Calculations on the gas-phase reaction Mg(OtBu)2 + NH3 → Mg(NH2)(OtBu) + tBuOH with transition-state theory on r2SCAN-D4//PBE0-D3(BJ) (remark: not checked against measurements; the saddle lies below the separated products; the reactants first form a complex; the barrier from the reactants' complex may be much higher) yield a log10 of the rate per molecule in s⁻¹ under 100 Pa of the co-reactant (200 °C) of 2.6, a log10 of the rate per molecule in s⁻¹ under 100 Pa of the co-reactant (300 °C) of 3.8 and a log10 of the rate per molecule in s⁻¹ under 100 Pa of the co-reactant (400 °C) of 4.7. With transition-state theory on ωB97M(2)//ωB97M-V, we obtain for the gas-phase reaction SrCp2 + NH3 → SrCp(NH2) + CpH (remark: not checked against measurements; the saddle lies below the separated products; the barrier from the reactants' complex may be much higher) a log10 of the rate per molecule in s⁻¹ under 100 Pa of the co-reactant (200 °C) of -8.3.